compound; symmetry; system; functional; remark; result
interstitial Cu near the interface of amorphous SiO2 on amorphous InGaZnO4; -; 0.2 Å into the amorphous InGaZnO4 from interface 2, bonded to 4 O at charge +3, bonded to 2 O at charge +1; HSE06; "one site in one model; this method missed its lab check"; isotropic 63Cu hyperfine parameter at the most spin-polarized atom in charge state +2 -267.9 MHz
monoclinic HfO2; P21/c; Al on Hf's site next to interstitial Li, charge +1, spin 1/2, about C1 symmetry, nucleus: Hf with 7 O at 2.05 to 2.23 Å, 2.2 Å from the atom with the most spin; PBEsol on HSE06 geometries; the isotropic part lacks core polarization; "Hf-177 isotropic HFCC -15.3 MHz; ¹⁷⁷Hf anisotropic hyperfine parameter b (A∥ = a + 2b) 0.89 MHz"
initially bare Al(110), then modified (added Cl: 1.1 per nm²); -; recoil ejection of AlCl from the surface, kick along the outward normal to the group fragment of 1 Al and 1 Cl as a whole, which has 7 Al-Al bonds to the surface and whose Al lies 2.15 Å below the highest atom, 0.90 nm² cell at 0 K, one trajectory after a recoil of 2.704 eV; r2SCAN molecular dynamics; -; "kinetic energy of the fragment of 1 Al and 1 Cl along the normal (at 20.77 fs) 2.27 eV; kinetic energy of the fragment of 1 Al and 1 Cl along the normal (at 38 fs) 1.71 eV; kinetic energy of the fragment of 1 Al and 1 Cl along the normal (at 65.19 fs) 1.05 eV; kinetic energy of the fragment of 1 Al and 1 Cl along the normal (at 92.46 fs) 0.68 eV; kinetic energy of the fragment of 1 Al and 1 Cl along the normal (at 135.31 fs) 0.36 eV; kinetic energy of the fragment of 1 Al and 1 Cl along the normal (at 189.85 fs) 0.20 eV"
CH3CH2OH(ad) → CH3CH2O(ad) + H(ad) on Cp/Rh(111) (Cp precoverage 1.9 × 10¹⁴ cm⁻²); -; in-plane cell area 1.57 nm²; harmonic transition-state theory on RPBE//rev-vdW-DF2; the reactant is unbound in this method, so this means little; "log10 k_fwd (s⁻¹) at 200 °C 5.7; log10 k_fwd (s⁻¹) at 300 °C 6.9; log10 k_fwd (s⁻¹) at 400 °C 7.7"
a Si dangling bond (backed by two O and one Si) with added OH near the interface of SiO2 on Si(111); -; 1.4 Å into the amorphous SiO2 from interface 1; r2SCAN; "one site in one model; the site was built around H, so may be tight; a lower structure may be missing; not checked against measurements"; "passivation reaction energy (negative if exothermic) exchanging atoms with O2 molecules and H2 molecules at a Fermi level at mid-gap of Si -5.34 eV; reaction energy for passivation by H2O with release of 1/2 H2 (E_F at Si mid-gap, negative = exothermic) -2.85 eV"
a-InGaZnO (In:Ga:Zn = 1:3:6); -; "Zn atom (bonded to 5 O; to 4 O without the defect; 2.51 Å from the defect) at an O vacancy holding two H (charge +2; as one H on metal and a hydroxyl; the missing O was bonded to 2 Ga and 1 Zn; nearest metals Ga at 1.8 Å, Ga at 1.9 Å, Zn at 2.6 Å, Zn at 3.2 Å and Ga at 3.4 Å)"; HSE06 on r2SCAN geometries; "such values missed their lab check; a learned potential made the glass"; ⁶⁷Zn quadrupole coupling constant (C_Q) 10.3 MHz
Si-H bond oxidation by HO2⁻ in water (Si cluster model SiH(SiH3)(OH)-H); -; stepwise oxidation mechanism, 3 additional explicit waters, etchant concentration 1 mol/L; r2SCAN-D4/SMD//B3LYP-D4; this method missed its lab check; "ΔG‡(25 °C, largest rise from reactants or any earlier minimum) 31.2 kJ/mol; log10 k (Eyring, per bond, k in s⁻¹, 25 °C, 1 M etchant) 7.3"
ordered In0.5Ga0.5As; -; As PKA, CuAu-ordered zinc blende, PKA bonded to 2 Ga and 2 In, 144-atom supercell, 0 K, recoil along [0.53 -1 -0.79], 57° from the nearest bond direction, impact parameter 1.5 Å to the In atom 4.7 Å ahead, single trajectory at E_PKA = 11.9 eV; r2SCAN molecular dynamics; -; "primary knock-on atom (PKA) kinetic energy E_k at a simulation time of 7.09 fs 11.33 eV; primary knock-on atom (PKA) kinetic energy E_k at a simulation time of 9.17 fs 11.02 eV; primary knock-on atom (PKA) kinetic energy E_k at a simulation time of 13.43 fs 10.35 eV; primary knock-on atom (PKA) kinetic energy E_k at a simulation time of 17.82 fs 9.69 eV; primary knock-on atom (PKA) kinetic energy E_k at a simulation time of 27.02 fs 8.75 eV; primary knock-on atom (PKA) kinetic energy E_k at a simulation time of 41.72 fs 7.19 eV"